First-principles data

Calculations on an O vacancy with 2 N in place of 2 O beside it near the interface of amorphous Al2O3 on bixbyite In2O3(001) (0.0 Å into the bixbyite In2O3 from interface 1) with HISS (remark: one site in one model; one charge is only metastable; includes a wider rearrangement of the stack; the same calculation in HSE06 missed its lab check) yield an ε(+3/+2) above EV of bixbyite In2O3 of 3.64 eV.